DFT results

Be4Ni3Co2Si2 (Immm, #71)
functional: DFT-r2SCAN
largest atomic magnetic moment: 0.56 Bohr magnetons
magnetization: 0.00 T
magnitude of the spin polarisation P at the Fermi energy: 0.00 %
ferromagnetic stabilization energy relative to the lowest competing magnetic order: -6 meV per magnetic atom